Computed values

According to ωB97X-D3(BJ), the gas-phase reaction Rh(C2H4)2Cp + CH3CH2OH = Rh(CH3CH2O)(C2H4)2 + CpH has a length of the reacting Rh–C bond in the first reactant of 2.20 angstrom, a Mayer bond order of the first reactant's reacting rhodium–carbon bond of 1.83, a Hirshfeld charge q_Rh in reactant 1 of 0.37 e, a d(H–O) of the reacting bond in the second reactant of 0.96 angstrom and a Mayer bond order of the reacting H-O bond in the second reactant of 0.98.
At the ωB97X-D3(BJ) level, the transition state of the gas-phase protolysis Rh(EtCp)(CO)2 + CH3OH → Rh(CH3O)(CO)2 + EtCpH (singlet path; EtCpH: 1-ethylcyclopentadiene) shows a length of the Rh-C bond being cleaved of 2.37 angstrom, a breaking-bond Rh-C MBO of 0.65, a length of the H-O bond being cleaved of 1.37 angstrom, a breaking-bond H-O MBO of 0.27, a forming Rh–O bond length of 2.03 angstrom and a Mayer bond order of the forming Rh-O bond of 0.47.